Simulation summary

Zn2GeSiN4 [Pm, monoclinic], neutral Ge on the Zn site (Ge_Zn) (4-fold site), relative to the pure elements, supercell of 32 atoms
functional: r2SCAN+rVV10+SOC
E_f: 2.86 eV

RbBe4As3 [P4/mmm, tetragonal], neutral As vacancy (V_As) (4-fold site), relative to the pure elements, supercell of 32 atoms
functional: DFT-LDA
remark: doubtful: it includes the strain energy of another functional's geometry
E_f: 3.68 eV

PtSeTe [P21/m, monoclinic], neutral Se on the Pt site (Se_Pt), relative to the pure elements, supercell of 24 atoms
functional: r²SCAN
remark: doubtful: it includes the strain energy of another functional's geometry
E_f: 1.98 eV

Ga3Al3P4Sb2 [Cm, monoclinic], neutral interstitial Ga (Ga_i), relative to the pure elements, supercell of 36 atoms
functional: r²SCAN
E_f: 3.18 eV

BaSr3Zr4O12 [Pm, monoclinic], neutral O vacancy (V_O) (site 1 of 8), relative to the pure elements, supercell of 40 atoms
functional: MACE-MPA-0 (machine-learned potential)
E_f: 5.98 eV

KTl2TaSe4 [I-42m, tetragonal], neutral Tl on the K site (Tl_K), relative to the pure elements, supercell of 32 atoms
functional: GGA-PBEsol
E_f: 1.57 eV

MgAg8Sn2 [P-1, triclinic], neutral C in an interstitial position (C_i), relative to the pure elements, supercell of 33 atoms
functional: PET-OMat-S (machine-learned potential)
E_f: 3.44 eV

ScPt7 [Fm-3m, cubic], neutral Pt vacancy (V_Pt) (next to 10 Pt and 2 Sc), 32-atom supercell, Pt-rich conditions
functional: SevenNet-l3i5 (machine-learned potential)
E_f: 1.09 eV